Task: estimate the GGA-PBE result for Hf substituting for Ti in ZrTiSi4 (space group Amm2) (1 in 5).
Answer: density of states within about 0.4 eV of the Fermi level 0.275 states/eV per atom

Q: What does HSE06+D3(BJ) give for a (10-10)-oriented wurtzite aluminium nitride surface (8.1 Å thick film)?
A: The ionization potential is 6.47 eV.
As measured, AlN (P63mc) has an ionisation energy of 9.5 eV (air-exposed epitaxial film, unchanged after sputter and anneal, synchrotron ARUPS).

Task: estimate the GGA-PBEsol result for a 2D form of trigonal ScAgP2S6 (space group P-31c, #163) (2L).
Answer: electron affinity 4.22 eV

Task: estimate the GGA-PBE result for a (100)-oriented monoclinic CoNiGeSi surface (space group P21, #4) (4.6 Å thick film).
Answer: mean distance to the nearest neighbour 2.360 Å, distance between the film's outermost nuclei 3.142 Å and shortest distance between two atoms 2.302 Å